Computed values

compound & space group & method & result \\
\hline
cubic K2 Mo1 O6 Tc1 & Fm$\bar{3}$m, #225 & r2SCAN+U & maximum local moment m$_{max}$ 1.16 μ_B; μ_0M_s 0.00 T; absolute DOS spin polarization at E$_{F}$ 0.0 %; ferromagnetic stabilization energy relative to the lowest competing magnetic order -200 meV per magnetic atom \\
hexagonal Ga1 In1 S2 & P6$_{3}$mc, #186 & rev-vdW-DF2 & heat of formation -0.58 eV per atom \\
Ge7Te2I10 & P-3m1 & HSE06 & calculated E$_{g}$ (direct) 0.85 eV \\
TiP-type HfAs & P63/mmc & r2SCAN & volume 19.8 Å³ per atom \\